First-principles data

Crystal	Space group	Case	Method	Remark	Result
isolated Mn(ads) at step B (triangular microfacet) of Ir(111)	-	-	RPBE	the same calculation in r2SCAN+rVV10 missed its lab check on barriers	diffusion barrier for hops on the terrace above the step 0.172 eV; migration barrier along the step bottom, by hopping 0.367 eV; energy barrier for an adatom at the upper step edge to hop down to the lower terrace 0.380 eV; E$_{ES}$ (hopping), descent saddle relative to terrace saddle 0.241 eV; descent saddle-point energy for the exchange mechanism, relative to the upper-edge adsorption site 0.899 eV; step-edge (Ehrlich–Schwoebel) barrier for interlayer exchange, descent saddle minus terrace saddle 0.760 eV
the reactant complex of the gas-phase reaction MoCp2 + Si(OH)(OSiH3)3 → MoH(OSi(OSiH3)3)Cp2	-	triplet; second reactant: a molecular model of a lone silanol; surface modeled: silica	ωB97X-D3(BJ)	-	H-O internuclear distance for the bond broken in going from reactants to products 0.97 Å; H-O Mayer bond order (bond broken by the reaction) 0.87; separation of the molybdenum and hydrogen atoms between which the reaction forms a bond 2.66 Å; bond order (Mayer) of the Mo–H bond formed on going from reactants to products 0.06; separation of the molybdenum and oxygen atoms between which the reaction forms a bond 3.59 Å; bond order (Mayer) of the Mo–O bond formed on going from reactants to products 0.00
4H-silicon carbide	P6$_3$mc	(Ti$_\text{Si}$–Ge$_\text{Si}$) defect complex, on the hexagonal site of Si and the quasi-cubic site of Si, net spin 0 μB at charge 0 and 1 μB at charge -1	HISS	the pair isn't bound at some charges; such barriers missed their lab check, and real ones can be far lower	electron capture barrier E$_b$ (classical, CCD, initial charge state q = 0) 0.02 eV; Marcus barrier for electron capture in charge state 0 0.02 eV
orthorhombic Pmc2₁ MgZnO$_2$ with H at 1.3×10²¹ cm⁻³ on 3.12% of O sites	-	ordered alloy, periodic array of neutral dopants, site beside 2 Mg and 2 Zn, at the undoped r2SCAN lattice, site symmetry m, no spin-orbit coupling	DFT (r2SCAN)	not checked against measurements; another form is close in energy, and other methods may prefer it	ΔE$_V$ on doping (host-core aligned) -0.054 eV; spectral weight retained by the valence band edge 87 %; H character of the VBM 0.0 %; doping-induced conduction band edge shift (aligned at the host cores) 0.174 eV; band-unfolding weight of the CBM state 95 %; percentage contribution of hydrogen to the conduction band minimum (CBM) 2.9 %
the aqueous cleavage of the Ge-N bond of GeF3-NHGe(OH)3 (a cluster model of the oxidised surface of a nitride of Ge) by H2O2 (keeping its O-O bond)	-	3 further explicit waters, etchant at 1 mol/L, associative path	ωB97M-V/C-PCM//B3LYP-D4	this method missed its lab check; rough, as its top isn't a saddle	Δ‡G at 25 °C (greatest increase from the reactants or any preceding local minimum, counting those off the path) 51.1 kJ mol⁻¹; log10 of the per-bond transition state theory rate in s⁻¹ at 25 °C in 1 M etchant 3.8
Mo(C$_6$H$_6$)(CO)$_3$* → Mo(cyclo[CCHCHCHCHCH])(CO)$_3$* + H* on Mo(110) with 9.1 CO per nm² already adsorbed	-	1.75 nm² cell	harmonic transition-state theory on optB88-vdW//rev-vdW-DF2	the same calculation in rev-vdW-DF2 missed its lab check on clean surfaces' barriers; the barrier may be too high, as the path starts above the reactants' lowest state; any barrier to entering the layer is left out; may be too fast, as any rise to the separated fragments isn't counted	log10 of the probability of reaction per impinging gas molecule at 300 °C, provided the layer does not block it 0.0
GeS$_2$ glass	-	one HF molecule, at one cell's bottleneck, centred 2.37 Å from the nearest atom of the undisturbed glass, closest contact H to S 2.02 Å	PBE0-D3(BJ) on r2SCAN+rVV10 geometries	not checked against measurements; a learned potential made the glass	permeation barrier (highest point on the lowest-barrier path through the glass, relative to the free gas) -0.12 eV; migration energy E$_m$ (deepest site to the peak of the lowest-barrier path across the glass) 0.30 eV
amorphous In-Zn mixed oxide with a molar In-to-Zn ratio of 1:2	-	Zn atom (neighbours O at 1.95, 2.03, 2.03 and 2.09 Å; nearest metal Zn at 2.86 Å; 3.27 Å from the defect) at an O vacancy (charge +2; the missing O was bonded to 1 In and 3 Zn; nearest metals Zn at 1.6 Å, Zn at 2.2 Å, Zn at 2.2 Å, In at 3.2 Å and In at 3.3 Å)	HSE06 on r2SCAN geometries	such values missed their lab check; a learned potential made the glass; includes a lasting rearrangement of the glass	⁶⁷Zn quadrupolar coupling constant C_Q -12.1 MHz; asymmetry parameter of the nuclear quadrupole interaction 0.78
Gd-substituted polar orthorhombic ZrO$_2$ with Gd on 12.5% of cation sites and 3.12% of the O sites vacant to compensate it	-	clamped to the polar phase's (001) plane at +2% biaxial strain, in its own lowest orientation, one quasi-random Zr28Gd4O62 cell	HSE06 on r2SCAN+rVV10 geometries	not checked against measurements; a more distorted form of the stress-free polar phase is lower; 4f levels left out	E$_{HOMO}$ − E$_{HOMO}$(polar Pca2_1 film), anion-aligned -0.02 eV; conduction-band-minimum shift from the polar Pca21 film's value, anion-aligned 0.04 eV
third transition state in the aqueous cleavage of the Ge-O bond of Ge(OH)F2-OSiH3 (a cluster model of SiGe's oxide) by HF2⁻	-	3 further explicit waters, etchant at 1 mol/L, associative path; at this point: H transfer	B3LYP-D4/C-PCM	-	d(Ge–O) for the bond to the leaving group 1.971 Å; absolute value of the imaginary frequency 476 cm⁻¹
diamond (carbon)	-	(Si$_\text{C}$–Mg$_\text{C}$) defect complex, charge -1, spin 1/2, about Cs symmetry, nucleus: Si with 4 C at 1.83 to 1.94 Å and 1 Mg at 2.22 Å, part of the defect, 1.94 Å from the atom with the most spin	DD-PBE0 on HSE06 geometries	the isotropic part lacks core polarization	isotropic hyperfine interaction with the ²⁹Si nucleus -2.14 MHz; ²⁹Si anisotropic HFCC A$_{aniso}$ (A∥ = A$_{iso}$ + 2A_aniso) -3.34 MHz
hydroxylated α-cristobalite SiO$_2$(101) (single silanols, 4.9 OH/nm²)	-	band of the O-H stretch of hydrogen-bonded OH bonded to Mo (one mode per cell) at the reacting site after the step O-MoCl3(OH)* + H2O → O-MoCl2(OH)2* + HCl (earlier: MoCl5 binds at O-H and loses Cl as HCl, then H2O replaces the grafted group's Cl with OH, releasing HCl), 1.6 nm² cell	rev-vdW-DF2	not checked against measurements; the product may have lower forms	surface-normal component of the infrared intensity per cell 120 km/mol
tantalum	Im$\bar{3}$m	bromine hopping between interstitial positions, under 1 bar each of HBr and H2, as if the solution stayed dilute and no compound formed	PBEsol + harmonic transition-state theory on rescaled r2SCAN geometries and vibrations	not checked against measurements	log10 permeability in atoms/(m·s) at 100 °C -52.0; log10 permeability in atoms/(m·s) at 400 °C -21.4; log10 permeability in atoms/(m·s) at 800 °C -7.1
wurtzite aluminum nitride	P6$_3$mc	point defect Pt$_\text{Al}$, net spin 2 μB at charge -1 and 1 μB at charge -2	DFT (r2SCAN)	such barriers missed their lab check, and real ones can be far lower	Marcus barrier for electron capture in charge state -1 0.32 eV; Marcus barrier for hole capture in charge state -2 1.57 eV
amorphous In-Zn mixed oxide with a molar In-to-Zn ratio of 2:1	-	In atom (bonded to 5 O; to 6 O without the defect; 2.36 Å from the defect) at an O vacancy (charge 0; the missing O was bonded to 4 In; nearest metals In at 1.4 Å, In at 2.0 Å, In at 2.4 Å, In at 2.8 Å and Zn at 3.7 Å)	DFT (r2SCAN)	not checked against measurements; a learned potential made the glass; with the core hole its sign may differ	initial-state In 1s core-level binding energy shift relative to the In average in the defect-free film 0.40 eV; In 1s BE shift (initial state only, same atom, defective minus pristine) 0.37 eV
an NbOI2-type monolayer of NbOI2	-	at +2% strain along the halogen-bridged axis with the other axis held, uniform polarization reversal at fixed lattice	DFT (r2SCAN)	not checked against measurements	polarization reversal barrier 22.84 meV per 8-atom cell
amorphous In-Ga mixed oxide with a molar In-to-Ga ratio of 1:1	-	Ga atom (bonded to 4 O; 3.53 Å from the defect) at an O vacancy holding one H (charge +1; as H on metal; the missing O was bonded to 1 In and 2 Ga; nearest metals Ga at 1.9 Å, In at 2.2 Å, Ga at 2.4 Å, Ga at 2.9 Å and Ga at 3.5 Å)	DFT (r2SCAN)	such values missed their lab check; a learned potential made the glass	nuclear quadrupole coupling constant C_Q of ⁷¹Ga 14.9 MHz; asymmetry parameter of the nuclear quadrupole interaction 0.63
beta-gallium(III) oxide	-	(H$_\text{i}$–Sn$_\text{Ga}$) defect complex, charge 0, on the Ga site with 6 O at 1.94 to 2.07 Å	DFT (r2SCAN)	-	average Bader charge of 2 O atoms 3.5 Å from the defect center -1.30 e; average Bader charge of 2 Ga atoms 3.9 Å from the defect center 2.00 e; Bader charge on a single Ga atom at 4.2 Å from the defect centre 1.99 e
a single Co adatom on Cu(100) with Co in a quarter of its top layer	-	-	DFT (PBEsol)	a lower site may have been missed; the added element's arrangement is assumed	nearest-neighbour distance to Cu at the saddle point for the most facile hop 2.23 Å; elevation above the unadsorbed surface's outermost atom at the activated state of the easiest hop 1.68 Å; Bader partial charge at the lowest-barrier hop's transition state 0.15 e; absolute Hirshfeld spin moment of the adatom at the saddle point of the easiest hop 2.08 μB
the transition state for diffusion of H into the Ru(10-10) surface	-	the most weakly bound atom of an adsorbed layer of 10.1 H atoms/nm² (7 per cell), with the others left on the surface, between its most stable site on the surface and that up to 2.15 Å deep	rev-vdW-DF2	-	H height above the topmost atoms of the clean surface -0.61 Å; shortest d(H–Ru) 1.69 Å; shortest distance from this hydrogen atom to another hydrogen atom of the layer 2.67 Å; QTAIM charge of H -0.20 e
H$_2$ adsorbed on Si-terminated TaSi$_2$(10$\bar{1}$2) precovered with 9.2 Cl per nm²	-	1.53 nm² cell	rev-vdW-DF2	the surface itself rearranges; the layer rearranges into a lower form than its reference; may include a further rebuilding of the surface; the layer is metastable	d_H–H of the adsorbed species 0.75 Å
amorphous ZrO2 on amorphous Al2O3	-	Al atom (bonded to 3 O at 1.79 to 1.94 Å; 1.6 Å from the defect's centre; 4.1 Å into the amorphous Al2O3 from the interface) at an O vacancy (charge 0; 3.0 Å into the amorphous Al2O3 from the interface) in a stack	r2SCAN ΔSCF on HSE06 geometries	atoms' shifts narrowly missed their lab check; one small model of the interface; the frozen core made Al's shifts 12% off in test molecules	Al 2p core-level shift with respect to the mean binding energy in the interior of a-Al$_2$O$_3$ without the defect -1.48 eV
SiH$_3$SiHSiH$_3$ on nickel-terminated δ-Ni$_2$Si(100) (axes b < a < c) with a pre-existing CH$_2$CHCH$_2$ coverage of 2.9 per nm²	-	1.05 nm² cell	rev-vdW-DF2	the layer rearranges into a higher form than its reference, and a lower one may exist; an adsorbate has partly split; an adsorbed state may be short-lived	closest Si(ads)–Ni(surf) contact 2.25 Å; shortest bond from adsorbate Si to surface Si 2.86 Å; closest H(ads)–Ni(surf) contact 1.56 Å; longest intra-adsorbate Si-H bond length 1.75 Å; longest Si-Si bond length in the adsorbate 2.75 Å
scission of the Si-O bond of Si(CH$_2$Cl)(CH$_3$)$_2$-OSiH$_3$ by water in aqueous medium, with Si(CH$_2$Cl)(CH$_3$)$_2$-OSiH$_3$ a cluster model of a silylated oxide or low-k film	-	3 further explicit waters, in pure water, associative path	B3LYP-D4/C-PCM	this method missed its lab check	Gibbs free energy rise ΔG (25 °C, between the two barrier-defining points of ωB97M-V) 146.1 kJ mol⁻¹
InP	F-43m	Ge on In's site at the In core of the perfect 60° dislocation, Burgers vector 1/2⟨110⟩, line along ⟨110⟩, glide plane (111), core structure: glide set, with a 5/7 ring and a single period, one defect per 16.7 Å of line	HSE06 on r2SCAN geometries	the same calculation in r2SCAN missed its lab check in Si; includes the potential of a charged line, which depends on the cell	binding energy to the dislocation in charge state +1 (positive = attractive) 0.51 eV
titanium	P6$_3$/mmc	Be in solid solution	PBEsol on r2SCAN geometries	the same calculation in r2SCAN missed its lab check	activation energy for interstitial diffusion at equilibrium, referenced to the most stable site 1.85 eV
amorphous In-Ga-Zn oxide (In:Ga:Zn = 5:1:6)	-	O atom (bonded to 1 In, 1 Ga and 1 Zn at 1.82 to 2.16 Å), defect-free, quenched sample 6	LAK on r2SCAN geometries	such values missed their lab check; a learned potential made the glass	electric quadrupole coupling constant C_Q of the O-17 nucleus 2.95 MHz
GeSe$_2$ glass	-	one Xe atom, at one cell's bottleneck, centred 2.17 Å from the nearest atom of the undisturbed glass, closest contact Xe to Se 3.50 Å	rev-vdW-DF2 on r2SCAN+rVV10 geometries	not checked against measurements; a learned potential made the glass; the top is approximate, as no saddle converged	permeation barrier (highest point on the lowest-barrier path through the glass, relative to the free gas) 0.73 eV; migration energy E$_m$ (deepest site to the peak of the lowest-barrier path across the glass) 1.05 eV
formation of Al(CH$_3$)$_2$* and Cl* from Al(CH$_3$)$_2$Cl* on the Al/Sc-terminated Al$_3$Sc(111) slab with N(CH$_3$)$_2$ preadsorbed at a surface density of 4.3 nm⁻²	-	1.16 nm² cell	rev-vdW-DF2	this method missed its lab check on clean surfaces' barriers; the surface itself rearranges; the layer rearranges into a higher form than its reference, and a lower one may exist; an adsorbed state may be short-lived; the barrier may be far too high, as the path may not begin at the reactant's lowest pose; a lower path, on which other bonds change too, may exist	barrier height from the adsorbed reactant to the transition state 1.30 eV
gaseous SnF3(OH)	-	name: trifluoro(hydroxo)tin	G0W0@ωB97X-D3(BJ)//ωB97X-D3(BJ)	-	electron binding energy of occupied level 1, numbered downward from the highest with degenerate levels taken together 13.5 eV
ferroelectric orthorhombic hafnia	-	(V$_\text{O}$–Si$_\text{Hf}$) defect complex, charge -1, spin 1/2, on the O site with 3 Hf at a mean 2.10 Å, about C1 symmetry	PBEsol on HSE06 geometries	the electron may be partly the host's own	combined contribution of all hafnium atoms to the net spin magnetisation 0.23 electrons; combined contribution of all oxygen atoms to the net spin magnetisation 0.33 electrons; combined contribution of all silicon atoms to the net spin magnetisation 0.44 electrons
single Ni atom adsorbed at an A-type, square-microfaceted step of Pd(111)	-	-	transition-state theory on PBEsol	the same calculation in r2SCAN+rVV10 missed its lab check on barriers	periphery-diffusion hopping rate per path along the foot of the step at 25 °C 270 s⁻¹; periphery-diffusion hopping rate per path along the foot of the step at 100 °C 32000 s⁻¹; periphery-diffusion hopping rate per path along the foot of the step at 250 °C 7.2e+06 s⁻¹; periphery-diffusion hopping rate per path along the foot of the step at 400 °C 1.4e+08 s⁻¹